InGaZnO4 (amorphous), O atom (bonded to 4 Zn; 2.61 Å from the defect) at interstitial H (charge -1; as H on metal; nearest metals Zn at 1.7 Å, Ga at 1.8 Å, Zn at 2.7 Å, Ga at 2.9 Å and Zn at 3.0 Å) | DFT (r2SCAN) (remark: such values missed their lab check; a learned potential made the glass; usually not the lowest form at this charge) | nuclear quadrupole coupling constant C_Q of ¹⁷O 2.16 MHz | electric-field-gradient (EFG) asymmetry η 0.67